Computed values

B4CuO10Sc2 in No. 14
functional: r2SCAN
rms displacement at 298 K (B, a): 0.058 Å
rms displacement at 298 K (B, b): 0.062 Å
rms displacement at 298 K (B, c): 0.057 Å
rms displacement at 298 K (O, a): 0.062 Å
rms displacement at 298 K (O, b): 0.070 Å
rms displacement at 298 K (O, c): 0.063 Å

CrCu3S4 in No. 215
functional: r2SCAN
mean phonon frequency (Cu): 135 cm-1
mean phonon frequency (Cr): 285 cm-1
mean phonon frequency (S): 274 cm-1

Ba3S4Sr in No. 65
functional: r2SCAN+rVV10
nearest neighbours (Sr–S): 3.09 Å
nearest neighbours (Ba–S): 3.15 Å

Al2As3In in No. 9, hole carriers
functional: r2SCAN + spin-orbit coupling
Seebeck coefficient at 300 K (doping 1e+18 per cm³): 484 μV/K
Seebeck coefficient at 300 K (doping 1e+19 per cm³): 291 μV/K
Seebeck coefficient at 300 K (doping 1e+20 per cm³): 131 μV/K
Seebeck coefficient at 300 K (doping 1e+21 per cm³): 49 μV/K